PBEsol ΔSCF on HSE06 geometries predicts that a Ga atom (bonded to 1 S at 2.28 Å and 3 As at 2.49 to 2.54 Å; bonded to the added S; 2.5 Å into the In0.5Ga0.5As from the interface) at an As dangling bond (backed by one As, one Ga and one In) with S in place of the As (charge -2; 1.0 Å into the In0.5Ga0.5As from the interface) in a stack of Al2O3 on arsenic-terminated (001) In0.5Ga0.5As (remark: atoms' shifts narrowly missed their lab check; one small model of the interface; the alloy is an ordered stand-in; includes a wider rearrangement of the stack) has a core-level Ga 2p binding-energy shift (relative to the mean line inside the In0.5Ga0.5As without the defect) of -0.47 eV, an initial-state part of the Ga 2p shift (relative to the mean line inside the In0.5Ga0.5As without the defect) of -0.60 eV and a final-state (screening) part of the Ga 2p shift (relative to the mean line inside the In0.5Ga0.5As without the defect) of 0.13 eV.
PBEsol ΔSCF on HSE06 geometries predicts that a Ga atom (bonded to 1 H at 1.64 Å and 3 N at 1.94 to 1.97 Å; bonded to the added H; 0.9 Å into the GaN from the interface at the Ga face (0001) of GaN) at an O vacancy with added 2 H (charge 0; 0.7 Å into the amorphous Al2O3 from the interface at the Ga face (0001) of GaN) in a stack of Al2O3/GaN(0001) (remark: atoms' shifts narrowly missed their lab check; one small model of the interface; the glass has partly ordered) has a core-level Ga 2p binding-energy shift (relative to the same atom without the defect) of 0.01 eV, an initial-state part of the Ga 2p shift (relative to the same atom without the defect) of 0.24 eV and a final-state (screening) part of the Ga 2p shift (relative to the same atom without the defect) of -0.23 eV.
HSE06 ΔSCF on r2SCAN geometries gives a Ga atom (with a share of the trapped electrons; neighbours O at 1.85, 1.85 and 2.03 Å; nearest metal Ga at 2.49 Å; 1.55 Å from the defect) at an O vacancy holding one H (charge -1; as H on metal; the missing O was bonded to 2 Ga and 1 Zn; nearest metals Ga at 1.5 Å, Ga at 1.5 Å, Zn at 2.0 Å, Zn at 3.8 Å and In at 3.8 Å) in glassy InGaZnO4 (remark: not checked against measurements; a learned potential made the glass; metals trap two of the electrons, and in HSE06 such forms are almost never as stable as charge +1; without the cell's charged background, about 0.2 eV higher per unit of positive charge) a core-level Ga 2p binding-energy shift (relative to its element's mean in the defect-free film) of -0.56 eV.
HSE06 ΔSCF on r2SCAN geometries gives a Ga atom (with a share of the trapped electrons; neighbours O at 1.89, 1.90 and 1.93 Å; nearest metal Ga at 2.56 Å; 1.77 Å from the defect) at an O vacancy (charge 0; the missing O was bonded to 3 Ga; nearest metals Ga at 1.5 Å, Ga at 1.8 Å, Ga at 2.4 Å, Ga at 2.9 Å and In at 3.6 Å) in amorphous In-Ga oxide (In:Ga = 1:5) (remark: not checked against measurements; a learned potential made the glass) a core-level Ga 2p binding-energy shift (relative to its element's mean in the defect-free film) of -0.69 eV.
HSE06 ΔSCF on r2SCAN geometries predicts that a Ga atom (neighbours O at 1.88, 1.88, 1.95, 2.02 and 2.08 Å; nearest metal Ga at 2.78 Å; 3.63 Å from the defect) at an O vacancy (charge +2; the missing O was bonded to 1 In and 3 Ga; nearest metals In at 2.0 Å, Ga at 2.3 Å, Ga at 2.3 Å, Ga at 2.6 Å and Ga at 3.4 Å) in amorphous mixed oxide of indium, gallium and zinc in the atomic proportions 1:2:1 (remark: not checked against measurements; a learned potential made the glass; includes a lasting rearrangement of the glass; without the cell's charged background, about 0.2 eV higher per unit of positive charge) has a core-level Ga 2p binding-energy shift (relative to its element's mean in the defect-free film) of 0.56 eV.
LAK ΔSCF on r2SCAN geometries predicts that a Ga atom (with a share of the trapped electrons; neighbours O at 1.83, 1.90 and 1.95 Å; nearest metal Ga at 2.43 Å; 3.82 Å from the defect) at interstitial H (charge -1; as a hydroxyl; nearest metals Ga at 2.4 Å, Ga at 2.5 Å, Ga at 2.8 Å, Ga at 3.0 Å and Ga at 3.2 Å) in amorphous Ga-Zn oxide (Ga:Zn = 5:1) (remark: not checked against measurements; a learned potential made the glass; metals trap two of the electrons; includes a lasting rearrangement of the glass; without the cell's charged background, about 0.2 eV higher per unit of positive charge) has a core-level Ga 2p binding-energy shift (relative to its element's mean in the defect-free film) of -1.07 eV.
PBEsol ΔSCF on r2SCAN geometries gives the vacancy–H complex (V_P–H_i) in zinc-blende GaP (space group F-43m) (charge +2, atom: Ga with 1 H at 1.63 Å and 3 P at 2.36 Å, 1.6 Å from the defect) (remark: such values missed their lab check, which had only other elements; one k-point can split like atoms by about 0.3 eV) a core-level Ga 2p binding-energy shift (relative to the perfect crystal) of 0.45 eV.
LAK ΔSCF on r2SCAN geometries gives the nearest metal to an H on metal at an O vacancy holding one H (charge -1; with two electrons trapped on metals) in amorphous In-Ga-Zn oxide (In:Ga:Zn = 2:1:2) (remark: not checked against measurements; a learned potential made the glass; without the cell's charged background, about 0.2 eV higher per unit of positive charge; most sites may ionize in a larger cell; some sites include a lasting rearrangement of the glass; most sites are probably less stable than at charge +1) a core-level Ga 2p binding-energy shift (relative to its element's mean in the defect-free film, mean over 7 sites where that is Ga) of 0.01 eV, a core-level Ga 2p binding-energy shift (relative to its element's mean in the defect-free film, lowest of 7 sites where that is Ga) of -0.30 eV, a core-level Ga 2p binding-energy shift (relative to its element's mean in the defect-free film, highest of 7 sites where that is Ga) of 0.26 eV, a core-level Ga 2p binding-energy shift (relative to its element's mean in the defect-free film, mean over the 4 sites where it's bonded to 3 O and 1 H) of 0.02 eV and a core-level Ga 2p binding-energy shift (relative to its element's mean in the defect-free film, mean over the 3 sites where it's bonded to 4 O and 1 H) of 0.01 eV.
HSE06 ΔSCF on r2SCAN geometries predicts that a Ga atom (with a share of the trapped electrons; neighbours O at 1.83, 1.85 and 1.99 Å; nearest metal Ga at 2.42 Å; 1.27 Å from the defect) at an O vacancy (charge 0; the missing O was bonded to 2 Ga and 1 Zn; nearest metals Ga at 1.3 Å, Ga at 1.5 Å, Zn at 2.6 Å, Zn at 3.1 Å and Zn at 3.1 Å) in amorphous Ga-Zn mixed oxide with a molar Ga-to-Zn ratio of 1:5 (remark: not checked against measurements; a learned potential made the glass) has a core-level Ga 2p binding-energy shift (relative to its element's mean in the defect-free film) of -0.58 eV.
r2SCAN ΔSCF on HSE06 geometries gives a Ga atom (bonded to 3 N at 1.99 to 2.03 Å and 1 Si at 2.53 Å; 0.0 Å from the defect's centre; 0.5 Å into the Al0.25Ga0.75N from the interface at the metal face (0001) of Al0.25Ga0.75N) at a Ga dangling bond (backed by three N) (charge -1; 0.5 Å into the Al0.25Ga0.75N from the interface at the metal face (0001) of Al0.25Ga0.75N) in a stack of Si3N4/Al0.25Ga0.75N structure with polar interfaces (remark: atoms' shifts narrowly missed their lab check; one small model of the interface; the defect has rebonded away from its first site) a core-level Ga 2p binding-energy shift (relative to the mean line inside the Al0.25Ga0.75N without the defect) of -0.53 eV.
LAK ΔSCF on r2SCAN geometries gives a Ga atom (with a share of the trapped electrons; neighbours O at 1.92, 1.92 and 1.93 Å; nearest metal Zn at 2.54 Å; 1.42 Å from the defect) at an O vacancy with one H 2.5 Å away (charge -1; as H on metal; the missing O was bonded to 2 Ga and 1 Zn; the metals nearest to the vacant site are Ga at 1.4 Å, Zn at 1.6 Å, Ga at 2.9 Å, Ga at 3.4 Å and Zn at 3.4 Å) in amorphous In-Ga-Zn oxide (In:Ga:Zn = 2:3:1) (remark: not checked against measurements; a learned potential made the glass; metals trap two of the electrons, and in HSE06 such forms are almost never as stable as charge +1; without the cell's charged background, about 0.2 eV higher per unit of positive charge) a core-level Ga 2p binding-energy shift (relative to its element's mean in the defect-free film) of -0.76 eV.
LAK ΔSCF on r2SCAN geometries gives a Ga atom (with a share of the trapped electrons; neighbours O at 1.85, 1.88 and 1.92 Å; nearest metal Ga at 2.42 Å; 2.95 Å from the defect) at interstitial H (charge -1; as a hydroxyl; nearest metals Ga at 2.4 Å, Ga at 2.5 Å, Ga at 2.8 Å, Ga at 3.0 Å and Ga at 3.0 Å) in amorphous Ga2O3 (remark: not checked against measurements; a learned potential made the glass; metals trap two of the electrons; includes a lasting rearrangement of the glass; without the cell's charged background, about 0.2 eV higher per unit of positive charge) a core-level Ga 2p binding-energy shift (relative to its element's mean in the defect-free film) of -0.05 eV.
r2SCAN ΔSCF gives the nearest metal to an H on metal at an O vacancy holding one H (charge +1) in amorphous mixed oxide of indium, gallium and zinc in the atomic proportions 1:1:2 (remark: not checked against measurements; a learned potential made the glass; without the cell's charged background, about 0.2 eV higher per unit of positive charge; some sites include a lasting rearrangement of the glass) a core-level Ga 2p binding-energy shift (relative to its element's mean in the defect-free film, mean over 9 sites where that is Ga) of 0.31 eV, a core-level Ga 2p binding-energy shift (relative to its element's mean in the defect-free film, lowest of 9 sites where that is Ga) of 0.02 eV, a core-level Ga 2p binding-energy shift (relative to its element's mean in the defect-free film, highest of 9 sites where that is Ga) of 0.60 eV, a core-level Zn 2p binding-energy shift (relative to its element's mean in the defect-free film, mean over 12 sites where that is Zn) of 0.32 eV, a core-level Zn 2p binding-energy shift (relative to its element's mean in the defect-free film, lowest of 12 sites where that is Zn) of -0.30 eV and a core-level Zn 2p binding-energy shift (relative to its element's mean in the defect-free film, highest of 12 sites where that is Zn) of 0.56 eV.
LAK ΔSCF on r2SCAN geometries gives a Ga atom (neighbours O at 1.83, 1.84 and 1.86 Å; H at 1.61 Å; nearest metal Ga at 3.06 Å; 1.61 Å from the defect) at an O vacancy holding two H (charge +2; as one H on metal and a hydroxyl; the missing O was bonded to 2 In and 2 Ga; nearest metals Ga at 1.8 Å, Ga at 1.9 Å, In at 2.7 Å, In at 3.2 Å and Ga at 3.5 Å) in amorphous In-Ga mixed oxide with a molar In-to-Ga ratio of 2:1 (remark: not checked against measurements; a learned potential made the glass; includes a lasting rearrangement of the glass; without the cell's charged background, about 0.2 eV higher per unit of positive charge) a core-level Ga 2p binding-energy shift (relative to its element's mean in the defect-free film) of 0.56 eV.
r2SCAN ΔSCF predicts that a metal with a share of the trapped electrons at interstitial H (charge -1; with two electrons trapped on metals) in amorphous mixed oxide of indium, gallium and zinc in the atomic proportions 3:1:2 (remark: not checked against measurements; a learned potential made the glass; without the cell's charged background, about 0.2 eV higher per unit of positive charge; most sites may ionize in a larger cell; some sites include a lasting rearrangement of the glass; most sites are probably less stable than at charge +1) has a core-level Ga 2p binding-energy shift (relative to its element's mean in the defect-free film, mean over 7 sites where that is Ga) of -0.63 eV, a core-level Ga 2p binding-energy shift (relative to its element's mean in the defect-free film, lowest of 7 sites where that is Ga) of -1.02 eV and a core-level Ga 2p binding-energy shift (relative to its element's mean in the defect-free film, highest of 7 sites where that is Ga) of -0.22 eV.
r2SCAN ΔSCF predicts that a Ga atom (neighbours O at 1.82, 1.82 and 1.87 Å; H at 1.66 Å; nearest metal Ga at 3.05 Å; 1.66 Å from the defect) at an O vacancy holding one H (charge +1; as H on metal; the missing O was bonded to 2 Ga and 1 Zn; nearest metals Ga at 1.8 Å, Zn at 2.0 Å, Ga at 2.8 Å, Ga at 3.5 Å and Ga at 3.6 Å) in amorphous Ga-Zn mixed oxide with a molar Ga-to-Zn ratio of 1:1 (remark: not checked against measurements; a learned potential made the glass; without the cell's charged background, about 0.2 eV higher per unit of positive charge) has a core-level Ga 2p binding-energy shift (relative to its element's mean in the defect-free film) of 0.40 eV.
PBEsol ΔSCF on HSE06 geometries gives a Ga atom (bonded to 3 N at 1.97 to 2.08 Å and 1 Ga at 2.67 Å; 1.8 Å from the defect's centre; 3.5 Å into the GaN from the interface at the Ga face (0001) of GaN) at an N vacancy (charge -1; 4.2 Å into the GaN from the interface at the Ga face (0001) of GaN) in a stack of pseudomorphic Al0.25Ga0.75N on GaN(0001) (remark: atoms' shifts narrowly missed their lab check; one small model of the interface; the alloy is an ordered stand-in) a core-level Ga 2p binding-energy shift (relative to the mean line inside the GaN without the defect) of -0.77 eV, an initial-state part of the Ga 2p shift (relative to the mean line inside the GaN without the defect) of -0.27 eV and a final-state (screening) part of the Ga 2p shift (relative to the mean line inside the GaN without the defect) of -0.50 eV.
r2SCAN ΔSCF predicts that a Ga atom (neighbours O at 1.80, 1.86 and 1.89 Å; H at 1.61 Å; nearest metal Zn at 2.52 Å; 1.61 Å from the defect) at an O vacancy holding one H (charge +1; as H on metal; the missing O was bonded to 2 Ga and 1 Zn; nearest metals Ga at 2.1 Å, Zn at 2.3 Å, Ga at 2.4 Å, Ga at 3.0 Å and Zn at 3.2 Å) in amorphous Ga-Zn oxide (Ga:Zn = 1:2) (remark: not checked against measurements; a learned potential made the glass; includes a lasting rearrangement of the glass; without the cell's charged background, about 0.2 eV higher per unit of positive charge) has a core-level Ga 2p binding-energy shift (relative to its element's mean in the defect-free film) of 0.15 eV.
r2SCAN ΔSCF on HSE06 geometries predicts that a Ga atom (bonded to 4 O at 1.81 to 1.90 Å; 4.0 Å from the defect's centre; 3.0 Å into the amorphous InGaZnO4 from the interface) at an O vacancy with added H (charge +3; 3.0 Å into the amorphous InGaZnO4 from the interface) in a stack of amorphous InGaZnO4 capped with amorphous SiO2 (remark: atoms' shifts narrowly missed their lab check; one small model of the interface; includes a wider rearrangement of the stack; an unsure alignment; atoms move off their sites; the passivant doesn't stay bonded at the defect) has a core-level Ga 2p binding-energy shift (relative to the same atom without the defect) of 0.02 eV.
HSE06 ΔSCF on r2SCAN geometries predicts that a Ga atom (neighbours O at 1.83, 1.83, 1.87, 1.97 and 2.32 Å; nearest metal Ga at 2.93 Å) in amorphous In-Ga mixed oxide with a molar In-to-Ga ratio of 1:2 (defect-free, melt-quenched sample 6) (remark: not checked against measurements; a learned potential made the glass) has a core-level Ga 2p binding-energy shift (relative to its element's mean in the defect-free film) of 0.12 eV.
r2SCAN ΔSCF predicts that the nearest metal to an H on metal at an O vacancy holding two H (charge +2) in amorphous In-Ga-Zn oxide (In:Ga:Zn = 3:2:1) (remark: not checked against measurements; a learned potential made the glass; without the cell's charged background, about 0.2 eV higher per unit of positive charge) has a core-level Ga 2p binding-energy shift (relative to its element's mean in the defect-free film, mean over 4 sites where that is Ga) of 0.23 eV, a core-level Ga 2p binding-energy shift (relative to its element's mean in the defect-free film, lowest of 4 sites where that is Ga) of 0.09 eV and a core-level Ga 2p binding-energy shift (relative to its element's mean in the defect-free film, highest of 4 sites where that is Ga) of 0.30 eV.
PBEsol ΔSCF on HSE06 geometries gives a Ga atom (bonded to 3 O at 1.87 to 1.91 Å and 1 N at 1.90 Å; bonded to the added N; 2.6 Å into the amorphous InGaZn4O7 from the interface) at an O vacancy with added N (charge -1; 0.9 Å into the amorphous InGaZn4O7 from the interface) in a stack of amorphous InGaZn4O7 capped with amorphous Al2O3 (remark: atoms' shifts narrowly missed their lab check; one small model of the interface) a core-level Ga 2p binding-energy shift (relative to the same atom without the defect) of -0.77 eV, an initial-state part of the Ga 2p shift (relative to the same atom without the defect) of -0.63 eV and a final-state (screening) part of the Ga 2p shift (relative to the same atom without the defect) of -0.14 eV.
r2SCAN ΔSCF predicts that the Ga–H complex (Ga_Sb–H_i) in cubic GaSb (charge -1, atom: Ga with 1 H at 1.71 Å and 3 Ga at 2.42 Å, part of the defect) (remark: such values missed their lab check, which had only other elements; one k-point can split like atoms by about 0.3 eV) has a core-level Ga 2p binding-energy shift (relative to the perfect crystal) of -1.02 eV, an initial-state part of the Ga 2p shift (relative to the perfect crystal) of -0.95 eV and a final-state (screening) part of the Ga 2p shift (relative to the perfect crystal) of -0.07 eV.
LAK ΔSCF on r2SCAN geometries gives a Ga atom (with a share of the trapped electrons; neighbours O at 1.88, 1.89 and 1.97 Å; nearest metal Zn at 2.33 Å; 3.94 Å from the defect) at interstitial H (charge -1; as a hydroxyl; nearest metals Zn at 2.4 Å, Ga at 2.5 Å, Zn at 2.6 Å, Ga at 2.6 Å and In at 3.1 Å) in amorphous In-Ga-Zn oxide (In:Ga:Zn = 1:4:1) (remark: not checked against measurements; a learned potential made the glass; metals trap two of the electrons, and in HSE06 such forms are almost never as stable as charge +1; includes a lasting rearrangement of the glass; without the cell's charged background, about 0.2 eV higher per unit of positive charge) a core-level Ga 2p binding-energy shift (relative to its element's mean in the defect-free film) of -0.77 eV.